Simulation summary

formula & symmetry & case & method & remark & result \\
\hline
α-cristobalite SiO2(101) at a hydroxyl coverage of 4.9 nm⁻² (one OH per silanol Si) & - & reaction O-SiH2(NMe2)* + NH3 → O-SiH2(NH2)* + HNMe2 (co-reactant's ligand exchange; following O-H* + SiH2(NMe2)2 → O-SiH2(NMe2)* + HNMe2; the grafted Si is bonded to one O of the surface), 1.63 nm² surface cell & HSE06-D3(BJ)//r2SCAN+rVV10 with a CCSD(T) cluster correction & r2SCAN+rVV10 missed its lab check on barriers; a higher saddle may lie on the way & reaction barrier with respect to the adsorbed initial state 0.81 eV; TS energy relative to isolated reactants 0.24 eV; backward activation energy from the adsorbed product complex 0.51 eV; maximum rise in energy from any state to a later one on the full reaction and desorption profile 0.81 eV \\
ferroelectric orthorhombic HfO2 & - & defect pair of a La-for-Hf substitution and the H interstitial (La_{Hf}–H_{i}), charge -2, C1 symmetry, local vibrational mode: the 3rd highest of 3 & PBEsol at r2SCAN's lattice & - & mode frequency (harmonic) 1114 1/cm \\
4H-SiC & - & defect pair of a C antisite on the Si site and a Cl-for-C substitution (CSi–ClC), 4H polytype, charge +2, spin 1/2, on the hexagonal site of Si and the quasi-cubic site of C, about Cs symmetry, nucleus: C with 3 C at 1.56 to 1.57 Å, part of the defect and with the most spin & HSE06 & - & ¹³C isotropic hyperfine parameter a_iso 103 MHz; dipolar part of the ¹³C hyperfine interaction, (A∥ − A_iso)/2 61.0 MHz; Voronoi spin population of the atom 0.572 electrons; spin-up minus spin-down s occupation in the atom's PAW sphere 0.026 electrons; p-orbital spin population in the atom's PAW sphere 0.332 electrons \\
reaction Ru(Me-amd)2(CO)2* → Ru(CH3NC(CH3)NCH2)(Me-amd)(CO)2* + H* on Ru(0001) precovered with 12.6 Si per nm² & - & 1.59 nm² cell, Me-amd: N,N'-dimethylacetamidinate & rev-vdW-DF2 & this method missed its lab check on clean surfaces' barriers; the surface itself rearranges; the layer rearranges into a higher form than its reference, and a lower one may exist; an adsorbed state may be short-lived; the layer has a lower arrangement that the search missed; the search may have missed a lower arrangement of the layer & Ea,rev (from separately adsorbed products) 3.12 eV \\
extra Al atom in organosilicate glass (SiCOH), CH2 bridge fraction 25% & - & total charge 0, sample mean over the set of cells & r2SCAN & the glass is a bond-switching model & E_strain of the glass (transition state of migration) 2.96 eV \\
hexagonal La2O3(0001) hydroxylated to 10.0 OH/nm² & - & reaction OH* + tBuOH → OtBu* + H2O (surface group's replacement), surface cell area 1.20 nm² & r2SCAN+rVV10 & the product isn't quite the equation's & difference in zero-point energy between the separated products and the separated reactants (products minus reactants) -0.06 eV \\
clean TiN(100) surface & - & I atom (bonded to Ti of the surface; one of 4 alike) of intact adsorbed SiI4, adsorbed at an areal density of 0.86/nm² & RPBE ΔSCF on r2SCAN+rVV10 geometries & not checked against measurements; partly dissociated, with a bond stretched by over 18%; at best metastable, as a reacted form is lower & ΔBE(I 3d5/2) vs. I bonded to Si in SiI4(g) (adsorbate-free surface work function Φ added) -4.67 eV \\
beta-Ga2O3 & C2/m & Sn on Ga's site next to Zn on Ga's site, in its lowest form at each charge & DD-r2SCAN & not checked against measurements & relaxation volume in charge state 0 9.6 Å^3; dE_f/dε for biaxial strain in the (001) plane, tension positive, q = 0 -166 meV/%; slope of defect formation energy vs. axial tensile strain, uniaxial stress in the [100] direction, q = 0 -35 meV/% \\
H-terminated Si(100)-(2×1) (one H per dimer atom) & - & band of the bend of CH bonded to two C (the 3rd highest in wavenumber of 9 such; 2 modes per cell) at the reacting site after the step Si-H* + SiPh(OMe)3 → Si-SiPh(OMe)2* + MeOH, 1.2 nm² supercell & PBEsol & not checked against measurements; the product may have lower forms; rough, from few k-points & per-cell infrared absorption intensity summed over x and y in the surface plane 10 km/mol \\
amorphous phase of In-Ga-Zn-O with 1:3:2 cation stoichiometry & - & O atom (bonded to 1 In, 1 Ga and 1 Zn; 3.02 Å from the defect) at an O vacancy with one H 2.5 Å away (charge -1; as H on metal; the missing O was bonded to 2 In, 1 Ga and 1 Zn; the metals nearest to the vacant site are In at 1.8 Å, In at 1.9 Å, Ga at 2.3 Å, Zn at 2.5 Å and Zn at 3.7 Å) & r2SCAN & such values missed their lab check; a learned potential made the glass; metals trap two of the electrons, and in HSE06 such forms are almost never as stable as charge +1 & ¹⁷O quadrupolar coupling constant C_Q 5.45 MHz; asymmetry ηQ of the quadrupole coupling tensor 0.14 \\
clean MgO(100) & - & one impact of a neutral 25 eV Ar atom, impinging along the normal 0.1 Å from the top atom (O), path 0.09 Å from O at the top and 0.10 Å from Mg sunk 2.1 Å below the top, 0 K substrate, depth positive below the host's top atom, negative above & r2SCAN molecular dynamics & the total energy wasn't well conserved; one trajectory, not a mean & substrate kinetic energy Ek at 59.8 fs 8.16 eV; substrate kinetic energy Ek at 81.1 fs 8.99 eV; substrate kinetic energy Ek at 98.6 fs 9.33 eV; substrate kinetic energy Ek at 116.4 fs 11.28 eV; substrate kinetic energy Ek at 131.4 fs 10.86 eV; substrate kinetic energy Ek at 146.4 fs 9.72 eV \\
amorphous In-Zn oxide (In:Zn = 1:3) & - & O atom (bonded to 1 In and 3 Zn; 2.94 Å from the defect) at an O vacancy with one H 3.4 Å away (charge -1; as H on metal; the missing O was bonded to 3 In and 1 Zn; the metals nearest to the vacant site are In at 1.7 Å, Zn at 2.0 Å, Zn at 2.2 Å, Zn at 2.7 Å and Zn at 3.0 Å) & r2SCAN & not checked against measurements; a learned potential made the glass; it may ionize in a larger cell; metals trap two of the electrons, and in HSE06 such forms are almost never as stable as charge +1; without the cell's charged background, about 0.2 eV higher per unit of positive charge; with the core hole its sign may differ & O 1s XPS binding energy shift (initial-state approximation) referenced to the mean of all O sites in the defect-free film -0.11 eV; initial-state ΔBE(O 1s) vs. the same atom without the defect -0.13 eV \\
reaction Mo(N(CH3)2)4* → Mo(CH3NCH2)(N(CH3)2)3* + H* on Si-terminated tetragonal MoSi2(112) precovered with 19.4 Mo per nm² & - & 1.65 nm² surface supercell & harmonic transition-state theory on RPBE//rev-vdW-DF2 & may be too fast, as any rise to the separated fragments isn't counted & log₁₀ of the forward rate constant kf (s⁻¹) at 200 °C 8.9; log₁₀ of the forward rate constant kf (s⁻¹) at 300 °C 9.6; log₁₀ of the forward rate constant kf (s⁻¹) at 400 °C 10.1; common logarithm of the reaction probability per molecule striking the surface from the gas at 300 °C 0.0 \\
aqueous cleavage of the Si-N bond of Si(SiH3)2(NH2)-NHSiH3 (a cluster model of silicon-rich nitride) by HF with H3O⁺ & - & extra explicit H2O: 3, etchant: 1 mol/L, preassociated, mechanism: associative & r2SCAN-D4/SMD//B3LYP-D4 & this method missed its lab check & reactant-complex free energy at 25 °C, referenced to the free reactants -20.7 kJ mol⁻¹; free energy of activation from the separated reactants to the first transition state at 25 °C (Si–F bond formation with 2 hydrogen transfers) -9.8 kJ mol⁻¹; Gibbs free energy at 25 °C of adduct intermediate Int1 referenced to the infinitely separated reactants -42.9 kJ mol⁻¹; free energy of the hydrogen-transfer transition state TS2 with respect to the isolated reactants at 25 °C -41.6 kJ mol⁻¹; ΔG(separated reactants → adduct Int2) at 25 °C -46.5 kJ mol⁻¹; G(product complex) − G(separated reactants) at 25 °C -90.4 kJ mol⁻¹ \\
second transition state (TS2) in the mechanism by which HF cleaves the Nb–O bond of NbO(OH)2-ONbO(OH)2 (a cluster representing Nb2O5) in water & - & 3 further explicit waters, etchant at 1 mol/L, a path on which the metal first binds the new group; at this point: Nb-O breaks & ωB97M-V/SMD//B3LYP-D4 & - & WBI(Nb–O_leaving) 0.05; IAO-derived charge of the niobium center 1.90 e; IAO partial charge of the leaving oxygen atom -0.69 e \\
substrate-free Hf0.5Zr0.5O2 film 6 cation layers thick, cut parallel to the (101) plane of the tetragonal P42/nmc crystal & - & indexed on a 3.6 × 3.6 × 5.2 Å cell, Hf and Zr in alternate planes, bare, doped with 1 Ge for Hf per 45 Å² cell, dopants in the middle layers & r2SCAN+rVV10 & not checked against measurements & dopant-induced mean bond-vector change of cation layer 1 (counted from each surface and averaged over both faces) 0.11 Å; dopant-induced mean bond-vector change of cation layer 2 (counted from each surface and averaged over both faces) 0.14 Å; dopant-induced mean bond-vector change of cation layer 3 (counted from each surface and averaged over both faces) 0.22 Å \\
bare Ta(110) substrate & - & ordered monolayer of the thiol C18H38S (R-SH → RS* + ½ H2, R = octadecyl), coverage 4.35 molecules nm⁻², 1 per surface cell & rev-vdW-DF2 & not checked against measurements & average reaction energy per adsorbate (uncoated surface and gas as reference, negative = favourable) -4.21 eV; area-normalised energy of reaction between the uncoated substrate and the vapour (negative when exothermic) -18.3 eV/nm²; work function of the unfunctionalized surface 5.04 eV \\
NiSi & Pnma & randomly placed Ti atoms on Ni sites, 6.2 per 100 lattice sites, or 12% of the Ni sites & PBEsol & a cell changed shape, which a film might not allow & minimum interatomic distance r_min for Ti-Ti pairs 2.52 Å; minimum Ti–Ni nearest-neighbor distance 2.53 Å; minimum Ti–Si nearest-neighbor distance 2.38 Å; minimum interatomic distance r_min for Ni-Ni pairs 2.46 Å; minimum Ni–Si nearest-neighbor distance 2.21 Å; minimum interatomic distance r_min for Si-Si pairs 2.38 Å \\
zinc-blende GaAs & F-43m & O on As's site next to Si on Ga's site, charge -1, spin 1/2, about Cs symmetry, nucleus: As with 4 Ga at 2.43 to 2.55 Å, 2.55 Å from the atom with the most spin, mean of 2 alike & HSE06 & this charge is never the stable one & eQV_zz/h at the ⁷⁵As nucleus -31.0 MHz; asymmetry of the EFG tensor 0.29; Voronoi spin population of the atom 0.031 electrons; spin-up minus spin-down s occupation in the atom's PAW sphere 0.004 electrons; p-orbital spin population in the atom's PAW sphere 0.011 electrons; atomic d spin population ρd (PAW sphere) 0.001 electrons \\
Janus monolayer SiGeSe2 of SnS type with Si–Se in the top sublayer and Ge–Se in the bottom sublayer & - & uniform polarization switching, lattice not relaxed along the path & PBEsol & not checked against measurements & polarization switching barrier 44.40 meV per 4-atom cell \\
bond cleavage in HCOOH* to yield CHOH* and O* on Ir(211) with an acetylacetonate adlayer of 1.6 ligands nm⁻² & - & 1.82 nm² cell, acac: acetylacetonate & RPBE//rev-vdW-DF2 & the layer has a lower arrangement that the search missed; counts from the reactant's rearranged layer; the top may be too high, as its layer is in a higher form than the reactant's; the search may have missed a lower arrangement of the layer; the clean surface's cell may differ in width & transition-state destabilisation relative to the clean surface, both energies referenced to the gas (positive = less stable) 0.15 eV \\
bare Al(111) substrate & - & ordered monolayer of the alkyne C10H18 (R-C≡CH → RCC* + ½ H2, R = octyl), coverage 4.15 molecules nm⁻², 2 per surface cell & rev-vdW-DF2 & - & no. of gauche bonds in tails 0 per cell; number of adsorbate–surface bonds averaged over the molecules 1.5 per molecule; average C(molecule)–Al(surface) bond distance 2.09 Å \\
the reaction SiH3CH3* → SiH2CH3* + H* on Si-terminated C54-TiSi2(111) precovered with 10.3 CH3 per nm² & - & 1.36 nm² cell & harmonic transition-state theory on r2SCAN+rVV10//rev-vdW-DF2 & the same calculation in rev-vdW-DF2 missed its lab check on clean surfaces' barriers; the layer has a lower arrangement that the search missed; the barrier may be too high, as the path starts above the reactants' lowest state; the surface itself rearranges; counts from the reactant's rearranged layer; may include a further rebuilding of the surface & common logarithm of the reaction probability per surface collision from the gas phase at 300 °C, layer blocking not included -22.4 \\
the reaction SiI2(CH3)2* → SiI2CH3* + CH3* on Cu(111) & - & - & rev-vdW-DF2 & not checked against measurements & reaction energy relative to isolated adsorbed species, without coadsorbate interactions 1.09 eV \\